rev-vdW-DF2 predicts that Hf/N-terminated HfN(100) with adsorbed CH2NH2 (remark: the program warned about an electronic state) has a d(C_ads–Hf_surf), shortest of 2.37 Å, a d(N_ads–Hf_surf), shortest of 2.39 Å, a longest intra-adsorbate C-H bond length of 1.11 Å, a C-N bond length of the adsorbed species of 1.53 Å and a N-H bond length of the adsorbed species of 1.03 Å.
r2SCAN+rVV10 gives 3-hexyne adsorbed on amorphous HfO2 with 6.7 OH per nm² (intact molecule, surface coverage 0.84 nm^-2) (remark: one small patch, and a learned potential made the glass) a length of the shortest adsorbate-to-surface C-Hf bond of 2.99 Å.